Simulation summary

PET-MAD-S 1.6 (machine-learned potential) predicts that the (110) surface plane of Hf$_6$Al$_2$CN [C2/m, No. 12] (9.5 Å thick layer) has a surface formation energy of 2.33 J/m^2.